First-principles data

We ran OFR2 on W substituting for V in V2AlC MAX phase (P63/mmc) (1 in 16) (remark: doubtful: it includes the strain energy of another functional's geometry) and found that its substitutional energy is 0.89 eV.

We ran r²SCAN on Al substituting for Zn in TaNi6Zn (P-6m2) (1 in 6) and found that its substitutional energy is -1.33 eV.

We ran r²SCAN+D4 on Ga substituting for Hg in Mg3Cd2HgS6 (P3m1) (1 in 4) and found that its substitutional energy is -0.32 eV.

When Hf substituting for Pb in PbSe2 (I4/mcm) (1 in 8) is calculated with HSE06 (remark: doubtful), the substitutional energy is -0.91 eV.

We ran PET-OMat-S (machine-learned potential) on a platinum atom occupying a cobalt lattice site in χ-Co<sub>3</sub>W (1 out of 18) and found that its substitutional energy is -0.10 eV.

We ran r²SCAN on a tin atom occupying an arsenic lattice site in monoclinic Al<sub>6</sub>N<sub>3</sub>P<sub>2</sub>As (Pm) (1 out of 4) and found that its substitutional energy is 2.83 eV.

We ran r²SCAN on an indium atom occupying a magnesium lattice site in tetragonal Zn<sub>4</sub>MgCa<sub>2</sub>Ge<sub>3</sub> (P-4m2) (1 out of 4) and found that its substitutional energy is 0.15 eV.

When Sr substituting for Ca in CaCuIn2 (Cmcm) (1 in 8) is calculated with GGA-PBEsol, the substitutional energy is 0.17 eV.

We ran MS0 on a gallium atom occupying a cadmium lattice site in orthorhombic CdMg<sub>3</sub>O<sub>4</sub> (Cmmm) (1 out of 4) (remark: doubtful: it includes the strain energy of another functional's geometry) and found that its substitutional energy is 0.32 eV.

When a lanthanum atom occupying a hafnium lattice site (site 2 of 2) in trigonal SnTaHf<sub>2</sub>S<sub>8</sub> (P3m1) (1 out of 8) is calculated with rVV10, the substitutional energy is 1.42 eV.

When a sulfur atom occupying an iodine lattice site (site 2 of 2) in orthorhombic SnInI<sub>3</sub> (Cmcm) (1 out of 18) is calculated with r²SCAN, the substitutional energy is 0.80 eV.

When an yttrium atom occupying a gold lattice site in A15 AuV<sub>3</sub> (Pm-3n) (1 out of 8) is calculated with HSE06, the substitutional energy is 3.12 eV.

When In substituting for Ga (site 1 of 4) in Ga4Al4NP7 (P1) (1 in 8) is calculated with vdW-DF3-opt1 (remark: doubtful: it includes the strain energy of another functional's geometry), the substitutional energy is 0.68 eV.

When a lead atom occupying a niobium lattice site in trigonal MoNbN (P3m1) (1 out of 9) is calculated with r²SCAN, the substitutional energy is 3.55 eV.

When Zr substituting for Ti in BaTiS4 (C2/c) (1 in 8) is calculated with optPBE-vdW (remark: doubtful: it includes the strain energy of another functional's geometry), the substitutional energy is -0.56 eV.

When a cobalt atom occupying a tantalum lattice site in 211 MAX phase AlTa<sub>2</sub>C (1 out of 16) is calculated with GGA-PBEsol, the substitutional energy is 2.16 eV.

We ran BEEF-vdW on a silver atom occupying a cadmium lattice site in monoclinic Pb<sub>2</sub>ZnCdCs<sub>4</sub> (C2/m) (1 out of 4) (remark: doubtful: it includes the strain energy of another functional's geometry) and found that its substitutional energy is 0.51 eV.

We ran HSE06 on Sb substituting for Po in Ra2CuPoO6 (Fm-3m) (1 in 4) (remark: doubtful: it includes the strain energy of another functional's geometry) and found that its substitutional energy is -1.73 eV.

We ran SOGGA on Li substituting for Cd in Rb2SrCdAs2 (P-4m2) (1 in 4) (remark: doubtful: it includes the strain energy of another functional's geometry) and found that its substitutional energy is 0.60 eV.

When a nitrogen atom occupying a carbon lattice site (next to 3 Si and 1 Ti) in trigonal Ti<sub>2</sub>NbSi<sub>2</sub>C<sub>5</sub> (P3m1) (1 out of 15) is calculated with HSE06, the substitutional energy is -1.10 eV.

We ran GGA-PBEsol on a cadmium atom occupying a palladium lattice site (next to 8 Pd and 4 Sn) in tetragonal SnAgPd<sub>2</sub> (P4/mmm) (1 out of 16) and found that its substitutional energy is 0.60 eV.

We ran PET-OMAD-S (machine-learned potential) on a lanthanum atom occupying a strontium lattice site (3-fold site) in orthorhombic InPd<sub>2</sub>Sr<sub>5</sub> (Fmmm) (1 out of 20) and found that its substitutional energy is 0.04 eV.

When a hafnium atom occupying a vanadium lattice site in A15 CoV<sub>3</sub> (1 out of 24) is calculated with SevenNet-0 (machine-learned potential), the substitutional energy is 0.98 eV.

We ran PET-MAD-S 1.6 (machine-learned potential) on a selenium atom occupying a boron lattice site (site 4 of 4) in triclinic CrW<sub>3</sub>B<sub>4</sub> (P1) (1 out of 16) and found that its substitutional energy is 4.91 eV.

When a cobalt atom occupying a nickel lattice site in monoclinic NiRh<sub>2</sub>LaB (P2/m) (1 out of 6) is calculated with SOGGA (remark: doubtful: it includes the strain energy of another functional's geometry), the substitutional energy is 0.25 eV.

We ran GGA-PBEsol on a Cu substitutional on Ru (Cu$_{\mathrm{Ru}}$) in EuRu$_{2}$P$_{2}$ (#139) (1-in-10 replacement) and found that its substitutional energy is 1.65 eV.

We ran r²SCAN on a tellurium atom occupying an arsenic lattice site in tetragonal BaGe<sub>2</sub>As<sub>2</sub> (P4<sub>2</sub>mc) (1 out of 16) and found that its substitutional energy is 0.41 eV.

When Hf substituting for W in Zr2W2C3 (R-3m) (1 in 8) is calculated with r²SCAN, the substitutional energy is -0.97 eV.

We ran HSE06 on a molybdenum substitutional in face-centered cubic iridium (1 out of 27) and found that its substitutional energy is -1.71 eV.

When a molybdenum atom occupying a niobium lattice site (site 1 of 4) in monoclinic Nb<sub>4</sub>Ta<sub>2</sub>As<sub>3</sub>P<sub>3</sub> (Cm) (1 out of 12) is calculated with HSE06, the substitutional energy is 1.07 eV.

We ran GGA-PBEsol on Bi substituting for P in Ru2As3P (Pm) (1 in 4) and found that its substitutional energy is 1.86 eV.

When a phosphorus atom occupying an oxygen lattice site (site 2 of 3) in monoclinic barium metavanadate (C2/m) (1 out of 36) is calculated with GGA-PBEsol, the substitutional energy is 5.59 eV.